1. β-Si₃N₄(0001) surface with 6.0 NH₂/nm² and 6.0 NH/nm², reaction N-H* + SiH3Cl → N-SiH3* + HCl (first ligand exchange), 1.50 nm² surface cell: transition-state theory on HSE06-D3(BJ)//r2SCAN+rVV10 with a CCSD(T) cluster correction (remark: r2SCAN+rVV10 missed its lab check on barriers) log_10 r for barrier crossing from the gas phase (r in s⁻¹ per unoccupied site, p = 1 Torr, T = 100 °C) -0.7, log_10 r for barrier crossing from the gas phase (r in s⁻¹ per unoccupied site, p = 1 Torr, T = 200 °C) -0.4, log_10 r for barrier crossing from the gas phase (r in s⁻¹ per unoccupied site, p = 1 Torr, T = 300 °C) -0.1, log_10 r for barrier crossing from the gas phase (r in s⁻¹ per unoccupied site, p = 1 Torr, T = 400 °C) 0.1
2. α-cristobalite SiO2(101) with 4.9 OCH3 per nm², etch step (*O)3Si(OCH3) + H2O(g) → (*O)3Si(OH) + CH3OH(g) (H2O replacing OCH3), 1.63 nm² cell: transition-state theory on HSE06-D3(BJ)//r2SCAN+rVV10 (remark: r2SCAN+rVV10 missed its lab check on barriers) common logarithm of the rate in s⁻¹ per empty site for crossing the barrier from the gas at 1 Torr and 25 °C -17.8, common logarithm of the rate in s⁻¹ per empty site for crossing the barrier from the gas at 1 Torr and 250 °C -9.4, common logarithm of the rate in s⁻¹ per empty site for crossing the barrier from the gas at 1 Torr and 600 °C -4.9, log10(k/s⁻¹) for barrier crossing from the adsorbed state at 25 °C -14.4, log10(k/s⁻¹) for barrier crossing from the adsorbed state at 250 °C -3.5, log10(k/s⁻¹) for barrier crossing from the adsorbed state at 600 °C 2.2
3. slab of Ge(110) whose top-layer atoms are each capped with one H, etch step (*Ge)(*GeH)2GeH + N2O(g) → (*GeH)2GeH-O-*Ge + N2(g) (N2O inserting O into the Ge-Ge back bond), 1.36 nm² supercell: transition-state theory on HSE06-D3(BJ)//r2SCAN+rVV10 with a ωB97M-V cluster correction (remark: r2SCAN+rVV10 missed its lab check on barriers) common logarithm of the rate in s⁻¹ per empty site for crossing the barrier from the gas at 1 Torr and 25 °C -39.0, common logarithm of the rate in s⁻¹ per empty site for crossing the barrier from the gas at 1 Torr and 250 °C -20.7, common logarithm of the rate in s⁻¹ per empty site for crossing the barrier from the gas at 1 Torr and 600 °C -10.8, log10(k/s⁻¹) for barrier crossing from the adsorbed state at 25 °C -31.6
4. otherwise H-covered 4H-SiC(0001), reaction H(g) + NH2* → NH* + H2(g) (abstraction by a radical) at a surface Si atom, H* on an Si next to the site, 0.98 nm² cell: transition-state theory on rev-vdW-DF2//r2SCAN+rVV10 (remark: r2SCAN+rVV10 missed its lab check on barriers) lg(r/s⁻¹) per free surface site, gas → TS, 1 Torr, 1100 °C 3.8, lg(r/s⁻¹) per free surface site, gas → TS, 1 Torr, 1350 °C 4.0, lg(r/s⁻¹) per free surface site, gas → TS, 1 Torr, 1600 °C 4.2
5. clean Al(111), etch step CH3F(g) → CH3 (on 1 Al) + F (on 1 Al) (CH3F breaking its C-F bond), surface unit cell of 1.10 nm²: transition-state theory on RPBE//r2SCAN+rVV10 (remark: not checked against measurements) log10 of the pseudo-first-order rate constant in s⁻¹ per free site, from the gas at 1 Torr and 25 °C -9.3, log10 of the pseudo-first-order rate constant in s⁻¹ per free site, from the gas at 1 Torr and 250 °C -3.8, log10 of the pseudo-first-order rate constant in s⁻¹ per free site, from the gas at 1 Torr and 600 °C -0.6
6. fivefold-coordinated site on ScF₃(100), ligand transfer F* + SiCl3(CH3) → Cl* + SiFCl2(CH3), which hands Cl to a top Sc atom (originally bonded to 5 F), surface unit cell of 1.62 nm²: transition-state theory on HSE06-D3(BJ)//r2SCAN+rVV10 (remark: r2SCAN+rVV10 missed its lab check on barriers; the barrier may be largely the molecule's release from another site) log10 of the pseudo-first-order rate constant in s⁻¹ per free site, from the gas at 1 Torr and 250 °C 3.8, log10 of the pseudo-first-order rate constant in s⁻¹ per free site, from the gas at 1 Torr and 350 °C 3.2, log10(k/s⁻¹) from the adsorbed state at 150 °C 7.6, log10(k/s⁻¹) from the adsorbed state at 250 °C 8.4, log10(k/s⁻¹) from the adsorbed state at 350 °C 9.0
7. clean GaAs(001)-(2×4)β2, reaction H2O(g) → OH* + H* (dissociative adsorption; OH goes to the Ga atom and H to the As atom) at a threefold atom at the trench's edge and the dimer atom that it bears (bare Ga and bare As), surface cell area 2.55 nm²: transition-state theory on r2SCAN+rVV10 (remark: this method missed its lab check on barriers) lg(r/s⁻¹) per free surface site, gas → TS, 1 Torr, 400 °C 0.1, lg(r/s⁻¹) per free surface site, gas → TS, 1 Torr, 550 °C 0.6, lg(r/s⁻¹) per free surface site, gas → TS, 1 Torr, 700 °C 1.0, log10(k/s⁻¹) from the adsorbed state at 400 °C 4.4, log10(k/s⁻¹) from the adsorbed state at 550 °C 5.9, log10(k/s⁻¹) from the adsorbed state at 700 °C 7.0
8. hydroxylated rutile SnO₂(110) with 4.7 terminal OH and 4.7 bridging OH per nm², reaction OH* + AcOH → OAc* + H2O (surface group's replacement), surface cell area 1.29 nm²: transition-state theory on r2SCAN+rVV10 (remark: not checked against measurements; sensitive to the slab's thickness) lg(r/s⁻¹) per free surface site, gas → TS, 1 Torr, 100 °C -2.7, lg(r/s⁻¹) per free surface site, gas → TS, 1 Torr, 200 °C -2.2, lg(r/s⁻¹) per free surface site, gas → TS, 1 Torr, 300 °C -1.9, lg(r/s⁻¹) per free surface site, gas → TS, 1 Torr, 400 °C -1.6, log10(k/s⁻¹) from the adsorbed state at 100 °C 0.2, log10(k/s⁻¹) from the adsorbed state at 200 °C 2.6
9. mono-I-terminated Si(100)-(2×1) (one I bonded to each dimer atom), etch step (*Si)2(*SiI)SiI + Br(g) → (*Si)2SiIBr + *SiI• (Br• breaking the Si-Si dimer bond), surface unit cell of 1.18 nm²: transition-state theory on HSE06-D3(BJ)//r2SCAN+rVV10 (remark: this method missed its lab check on barriers; includes the strain of a crowded layer; semilocal DFT tends to lower or remove radicals' barriers; without the halogen atom's spin-orbit coupling) log10 of the pseudo-first-order rate constant in s⁻¹ per free site, from the gas at 1 Torr and 250 °C 1.1, log10 of the pseudo-first-order rate constant in s⁻¹ per free site, from the gas at 1 Torr and 600 °C 2.1
10. β-ZrF₄(100) with one added ZrF₄ unit, ligand transfer F* + SOCl2 → Cl* + SOFCl, which hands Cl to the added Zr atom (originally bonded to 6 F), surface unit cell of 1.54 nm²: transition-state theory on ωB97M-V//r2SCAN+rVV10 (remark: r2SCAN+rVV10 missed its lab check on barriers; a higher saddle may lie on the way; the barrier may be largely the molecule's release from another site) log10 of the pseudo-first-order rate constant in s⁻¹ per free site, from the gas at 1 Torr and 150 °C -3.7, log10 of the pseudo-first-order rate constant in s⁻¹ per free site, from the gas at 1 Torr and 250 °C -2.9, log10 of the pseudo-first-order rate constant in s⁻¹ per free site, from the gas at 1 Torr and 350 °C -2.3, log10(k/s⁻¹) from the adsorbed state at 150 °C -3.2, log10(k/s⁻¹) from the adsorbed state at 250 °C -0.1, log10(k/s⁻¹) from the adsorbed state at 350 °C 2.0
11. Si₀.₅Ge₀.₅(100)-(2×1):H (one H per dimer atom), etch step (*Ge)(*Si)Ge(OH)2 + H2O(g) → (*Si)Ge(OH)3 + *GeH (H2O breaking the Ge-Ge back bond; once the site has reacted with 1 H2O), at the Ge whose 2.44 Å bond ruptures, initially bound to O at 1.79 and 1.80 Å, Si at 2.40 Å and Ge at 2.44 Å, lateral cell area 1.22 nm²: transition-state theory on HSE06-D3(BJ)//r2SCAN+rVV10 with a ωB97M-V cluster correction (remark: r2SCAN+rVV10 missed its lab check on barriers; one random arrangement of the alloy) common logarithm of the rate in s⁻¹ per empty site for crossing the barrier from the gas at 1 Torr and 25 °C -19.4, common logarithm of the rate in s⁻¹ per empty site for crossing the barrier from the gas at 1 Torr and 250 °C -10.1, common logarithm of the rate in s⁻¹ per empty site for crossing the barrier from the gas at 1 Torr and 600 °C -5.0, log10(k/s⁻¹) for barrier crossing from the adsorbed state at 25 °C -15.5, log10(k/s⁻¹) for barrier crossing from the adsorbed state at 250 °C -3.5, log10(k/s⁻¹) for barrier crossing from the adsorbed state at 600 °C 2.9
12. otherwise unpassivated GaN(101̄0) surface, reaction NH3(g) + CH3* → NH2* + CH4(g) (exchange with a surface group; the molecule's H atom bonds to the surface group's C atom, and the rest of the molecule stays on the surface) at a surface B atom next to N, H* on an N next to the site, 1.32 nm² cell: transition-state theory on HSE06-D3(BJ)//r2SCAN+rVV10 (remark: not checked against measurements) lg(r/s⁻¹) per free surface site, gas → TS, 1 Torr, 700 °C 0.9, lg(r/s⁻¹) per free surface site, gas → TS, 1 Torr, 900 °C 1.2, lg(r/s⁻¹) per free surface site, gas → TS, 1 Torr, 1100 °C 1.5, log10(k/s⁻¹) from the adsorbed state at 700 °C 3.9, log10(k/s⁻¹) from the adsorbed state at 900 °C 5.6, log10(k/s⁻¹) from the adsorbed state at 1100 °C 6.8